DFT results

AgAlSeTe in I2_12_12_1; PET-OMat-S+D3(BJ) (machine-learned potential); transverse speed of sound in a polycrystal: 1.621 km/s; elastic Debye temperature: 181.6 K